[harmonic transition-state theory on rev-vdW-DF2] reaction Hf(MeCp)2N* → Hf(MeCp)2* + N* on Hf/N-terminated HfN(100) (remark: this method missed its lab check on barriers; the barrier may be far too high, as the path may not begin at the reactant's lowest pose): common logarithm of the rate constant of the back reaction in s⁻¹ per site, at 300 °C and unit coverages = 9.9
[rev-vdW-DF2] reaction AlCl3* → AlCl2* + Cl* on Al-terminated θ-CuAl2(001) precovered with 2.2 hfac per nm², 1.83 nm² cell, hfac: hexafluoroacetylacetonate (remark: this method missed its lab check on clean surfaces' barriers; the layer rearranges into a lower form than its reference; the surface itself rearranges; counts from the reactant's rearranged layer; the search may have missed a lower arrangement of the layer): barrier height from the adsorbed reactant to the transition state = 0.36 eV
[HSE06 ΔSCF on r2SCAN+rVV10 geometries] dried amorphous SiO2 substrate with exposed, strained silicon sites and 1.4 × 10¹⁴ free OH groups per cm², Si atom (bonded to 4 O) of intact adsorbed Si(OEt)4, coverage 0.69 per nm² (remark: not checked against measurements; one small patch, and a learned potential made the glass; the surface is metastable, as it has a lower form; at best metastable, as a reacted form is lower): core-level Si 2p3/2 binding-energy shift (relative to Si bonded to 4 O in gaseous Si(OEt)4) = 1.53 eV
[DFT-r2SCAN] ruthenium (space group Fm-3m), sulfur on a ruthenium site at a coherent twin boundary (CTB) on (111): Bader charge on S at the site closest to the fault plane = -0.58 e, distance between sulfur and its closest atom, for S on the site nearest the fault plane = 2.441 Å, Bader charge on S in the bulk-like region far from the fault = -0.59 e, S nearest-neighbour distance far from the fault plane = 2.383 Å, relaxation volume at a bulk-like site far from the fault plane = 2.2 Å³
[HSE06 (partly with r2SCAN force constants) + T-matrix] c-boron phosphide, Mg_{B} defect, charge -1 (remark: not checked against measurements): lowest resonant phonon-scattering frequency, sharp or broad, from the scattering phase shifts = 4.3 THz
[r2SCAN+rVV10] amorphous GeS2 network, reaction S-S + HBr → S-Br + H-S of one molecule with one S-S bond, at one 2.06 Å bond picked as typical, with the attacked S bonded to 1 S and 1 Ge, and the leaving S to 1 S and 1 Ge at an angle of 102° to the bond (remark: a learned potential made the glass; the highest of 2 saddles; a higher saddle may lie on the way): calculated Γ-point band gap of the cell at the transition state = 1.05 eV
[DFT-r2SCAN] heavily beryllium-doped AlSb (F-43m, 1.1×10²¹ dopant atoms/cm³ on 6.25% of the aluminum sites), periodic array of neutral dopants, at the undoped r2SCAN+rVV10 lattice, no spin-orbit coupling (remark: not checked against measurements): valence band maximum relative to the Fermi level = 0.271 eV, depth of the Fermi level below the CBM = 1.713 eV
[r2SCAN+rVV10] β-ZrF4(-111), ligand transfer F* + BBr3 → Br* + BFBr2, which hands Br to a top Zr atom (originally bonded to 6 F), 1.80 nm² cell: product-state length of the new Br-Zr bond = 2.48 Å